DFT results

Compound & System & Method & WF [eV] \\
\hline
β-ThNi2P2(112) surface & NM calculation & DFT-r2SCAN & 3.78 \\